First-principles data

Ti4CN (No. 14) by G₀W₀@r2SCAN => τe at 2 eV (G₀W₀) 5.2 fs, G₀W₀ IMFP for 2 eV electrons 0.9 nm, G₀W₀ IMFP for 5 eV electrons 0.2 nm, G0W0 hole lifetime at 2 eV 3.0 fs, hole λ_inel (2 eV, G₀W₀) 1.0 nm
KSrCu2Te4 (No. 107) by r2SCAN+rVV10 => volume 27.5 A^3/atom
Ba5Nb4O15 (P-3m1) by DD-RSH-CAM with spin-orbit coupling => computed energy by which the lowest direct gap exceeds the band gap with the DD-RSH-CAM functional 0.02 eV
Sc4GeSe3 (I4/mmm) by r²SCAN => photon-energy span of the hyperbolic band 0.00 eV, CIELAB chroma C*ab 1, CIE 1976 lightness (L*) 65, color coordinate a* -1, b* color value (+ yellow, − blue) 0.0, minimum ħω_p over polarizations 3.50 eV
YScN2 (R-3m) by r2SCANh => ΔHf -2.03 eV per atom
half-Heusler niobium iron antimonide by r²SCAN => ρ_calc 8.64 g/cc, energy relative to competing phases -17 meV per atom, atomisation energy per atom 4.79 eV per atom
LaGaTeO6 (No. 149) by r²SCAN => B0 146 GPa
ZnCo3Fe8O16 (No. 1) by HSE06, on the structure from r2SCAN+U => ε∞ 5.28
CuInGeS4 (I-4) by HSE06 with spin-orbit coupling => computed VBM–CBM gap 2.43 eV
PrPd4Ag (No. 216) by r²SCAN => r2SCAN resistivity of a square wire of width 8 nm at 300 K, including any spin-orbit correction 44.5 uOhm cm, electron Drude lifetime τD at T = 300 K from r2SCAN, with spin–orbit correction if any 10.4 fs, Ziman resistivity ρe-ph at T = 77 K (r²SCAN plus SOC correction, if any) 5.46 uOhm cm, plasma frequency ωp (r²SCAN, with any spin-orbit correction) 4.25 eV, phonon-limited (1/ρ)(dρ/dT) at T = 300 K 0.345 % per K, ρ_max/ρ_min over directions (r2SCAN, SOC-corrected where applicable) 1.00
Sr6YGa(BO3)6 (No. 148) by r²SCAN => net magnetic moment μ 0.00 Bohr magnetons per atom
Ac2MnO5 (No. 62) by r²SCAN => shear modulus 72 GPa, E 182 GPa